Compound, Symmetry, Case, Functional, Ionization energy [eV]
LaCO(11-1) surface, No. 12, "outermost layer O, subsurface C, from the bulk band edges", HSE06 hybrid DFT, 6.3
RbCON4H(001) surface, No. 2, "outermost layer 2 N, subsurface RbN, from the bulk band edges", r2SCAN meta-GGA, 5.2
CaSnO2S(100) surface, No. 99, "outermost layer SnOS, subsurface CaO, from the bulk band edges", HSE06 hybrid DFT, 7.2
YOF (yttrium oxide fluoride), No. 62, "(100) surface plane, outermost layer F, subsurface Y, from the bulk band edges", r2SCAN meta-GGA, 7.3
NiSeO4 (nickel(II) selenate), No. 63, "(110) surface plane, outermost layer O, subsurface Se and 2 O, from the bulk band edges", r²SCAN+U, 10.1
Ba3P2S8 (barium tetrathiophosphate), No. 164, "(10-11) surface plane, outermost layer 2 S, subsurface Ba, from the bulk band edges", HSE06 hybrid DFT, 5.9
Ag2BeSnSe4(102) surface, No. 82, "outermost layer Se, subsurface Ag2BeSnSe2, from the bulk band edges", HSE06 hybrid DFT, 6.1
CdZn3Se4(110) surface, No. 215, "outermost layer CdZnSe2, subsurface Se, from the bulk band edges", HSE06 hybrid DFT, 6.2
Gd4GeO8(100) surface, No. 62, "outermost layer 2 O, subsurface Gd and Ge, from the bulk band edges", HSE06 hybrid DFT, 6.4
MnHfSb2O8(130) surface, No. 65, "outermost layer half a layer of Sb, subsurface 2 O, from the bulk band edges", r²SCAN+U, 5.5
CuSb2F12 (copper(II) hexafluoroantimonate), No. 2, "(100) surface plane, outermost layer F, subsurface F, from the bulk band edges", r²SCAN+rVV10, 9.3
Ag2Zr(SeO3)2F2(021) surface, No. 64, "outermost layer half a layer of Ag2Se4, subsurface O, from the bulk band edges", r2SCAN meta-GGA, 5.8